Simulation summary

formula & system & method & remark & result \\
\hline
isolated neutral N–V atom pair & lowest state found, E(AB) − E(A) − E(B) & scalar-relativistic r2SCAN & not checked against measurements; r2SCAN's free V atom has a configuration that isn't the lowest in CCSD(T) & interaction energy (0.7 Å apart) 110.3 eV; interaction energy (0.8 Å apart) 59.10 eV; interaction energy (0.9 Å apart) 30.72 eV; interaction energy (1 Å apart) 15.01 eV; interaction energy (1.1 Å apart) 5.904 eV; interaction energy (1.2 Å apart) 0.503 eV \\
an isolated pair of neutral B and Ir atoms & lowest electronic state found, relative to the separate atoms & scalar-relativistic Hartree-Fock & not checked against measurements & interaction energy (0.2 Å apart) 6117.3 eV; interaction energy (0.25 Å apart) 3743.7 eV; interaction energy (0.3 Å apart) 2453.6 eV; interaction energy (0.35 Å apart) 1665.0 eV; interaction energy (0.4 Å apart) 1156.9 eV; interaction energy (0.45 Å apart) 824.1 eV \\
isolated neutral La–Pt atom pair & lowest state found, E(AB) − E(A) − E(B) & scalar-relativistic PBE0 & not checked against measurements & interaction energy (0.4 Å apart) 9159.4 eV; interaction energy (0.45 Å apart) 6396.9 eV; interaction energy (0.5 Å apart) 4617.2 eV; interaction energy (0.6 Å apart) 2548.2 eV; interaction energy (0.7 Å apart) 1458.9 eV; interaction energy (0.8 Å apart) 874.2 eV \\
an isolated pair of neutral V atoms & lowest electronic state found, relative to the separate atoms & scalar-relativistic r2SCAN & not checked against measurements & interaction energy (0.2 Å apart) 9954.5 eV; interaction energy (0.25 Å apart) 6181.5 eV; interaction energy (0.3 Å apart) 3978.3 eV; interaction energy (0.35 Å apart) 2658.6 eV; interaction energy (0.4 Å apart) 1851.6 eV; interaction energy (0.45 Å apart) 1341.1 eV \\
an isolated pair of neutral Ga and Br atoms & lowest electronic state found, relative to the separate atoms & scalar-relativistic MP2 & not checked against measurements & interaction energy (0.8 Å apart) 314.8 eV; interaction energy (0.9 Å apart) 187.0 eV; interaction energy (1 Å apart) 115.8 eV; interaction energy (1.1 Å apart) 73.56 eV; interaction energy (1.2 Å apart) 47.00 eV; interaction energy (1.3 Å apart) 29.59 eV \\
isolated neutral Nb–In atom pair & lowest state found, E(AB) − E(A) − E(B) & scalar-relativistic Hartree-Fock & not checked against measurements & interaction energy (2.4 Å apart) 0.468 eV \\
isolated neutral Li–Bi atom pair & lowest state found, E(AB) − E(A) − E(B) & scalar-relativistic ωB97M-V & not checked against measurements; lacks spin-orbit coupling, which matters here & interaction energy (2.2 Å apart) -0.960 eV; interaction energy (2.4 Å apart) -1.430 eV \\
isolated neutral Si–Se atom pair & lowest state found, E(AB) − E(A) − E(B) & scalar-relativistic MP2 & not checked against measurements & interaction energy (1.1 Å apart) 53.16 eV; interaction energy (1.2 Å apart) 33.78 eV; interaction energy (1.3 Å apart) 20.07 eV; interaction energy (1.4 Å apart) 10.53 eV; interaction energy (1.5 Å apart) 4.070 eV; interaction energy (1.6 Å apart) -0.176 eV \\
isolated neutral Ga–Pt atom pair & lowest state found, E(AB) − E(A) − E(B) & scalar-relativistic r2SCAN & not checked against measurements; lacks spin-orbit coupling, which matters here & interaction energy (1 Å apart) 184.3 eV; interaction energy (1.1 Å apart) 115.6 eV; interaction energy (1.2 Å apart) 71.32 eV; interaction energy (1.3 Å apart) 43.32 eV; interaction energy (1.4 Å apart) 25.49 eV; interaction energy (1.5 Å apart) 14.09 eV \\
isolated neutral H–Ta atom pair & lowest state found, E(AB) − E(A) − E(B) & scalar-relativistic ωB97M-V & not checked against measurements; lacks spin-orbit coupling, which matters here & interaction energy (0.45 Å apart) 173.9 eV; interaction energy (0.5 Å apart) 128.4 eV; interaction energy (0.6 Å apart) 72.03 eV; interaction energy (0.7 Å apart) 41.87 eV; interaction energy (0.8 Å apart) 24.81 eV; interaction energy (0.9 Å apart) 14.64 eV \\
isolated neutral Sr–Hg atom pair & lowest state found, E(AB) − E(A) − E(B) & scalar-relativistic PBE0 & not checked against measurements & interaction energy (0.8 Å apart) 684.2 eV; interaction energy (0.9 Å apart) 420.4 eV; interaction energy (1 Å apart) 263.8 eV; interaction energy (1.1 Å apart) 169.8 eV; interaction energy (1.2 Å apart) 111.9 eV; interaction energy (1.3 Å apart) 75.13 eV \\
isolated neutral Sc–Ta atom pair & lowest state found, E(AB) − E(A) − E(B) & scalar-relativistic CCSD(T) & not checked against measurements; lacks spin-orbit coupling, which matters here; less sure, as one determinant describes the pair poorly & interaction energy (2 Å apart) -0.538 eV \\